Simulation summary

* YCu3O2(SeO3)2Cl (Pmmn): r2SCAN shifted to the HSE06 gap real part of the refractive index for E ∥ a at 589 nm 2.02, refractive index for 589 nm light polarised parallel to the b-axis 2.00, index of refraction for c-polarized light (589 nm) 1.94
* Cs2Ag2SrBr6 (C2/m): r2SCAN+rVV10 shifted to the HSE06 gap principal refractive index at 589 nm (axis inclined 13° to c) 1.78, refractive index for 589 nm light polarised parallel to the b-axis 1.81, index of refraction at 589 nm along a principal axis tilted 16° from a 1.85
* CsIn(SO4)2 (P-3): r2SCAN shifted to the HSE06 gap ordinary-ray index of refraction at a wavelength of 589 nm 1.59, index of refraction for c-polarized light (589 nm) 1.61
* Na3B7O12 (P-1): r2SCAN shifted to the HSE06 gap principal refractive index at 589 nm (axis inclined 34° to c) 1.51, index of refraction at 589 nm along a principal axis tilted 43° from a 1.53, RI at 589 nm (vibration direction 43° from b) 1.55
* YMnFeO5 (Pbam): r2SCAN+U shifted to the HSE06 gap real part of the refractive index for E ∥ a at 589 nm 2.25, refractive index for 589 nm light polarised parallel to the b-axis 2.46, index of refraction for c-polarized light (589 nm) 2.38
* C7H8CuIN2O (P-1): r2SCAN+rVV10 shifted to the HSE06 gap principal refractive index at 589 nm (axis inclined 46° to c) 1.82, RI at 589 nm (vibration direction 42° from b) 2.05, index of refraction at 589 nm along a principal axis tilted 50° from a 2.19
* Ta3PoI7 (P3m1): r2SCAN+rVV10 shifted to the HSE06 gap ordinary-ray index of refraction at a wavelength of 589 nm 3.15, index of refraction for c-polarized light (589 nm) 3.28
* NaCo2FeF8 (Cmmm): r2SCAN+U shifted to the HSE06 gap real part of the refractive index for E ∥ a at 589 nm 1.60, refractive index for 589 nm light polarised parallel to the b-axis 1.56, index of refraction for c-polarized light (589 nm) 1.59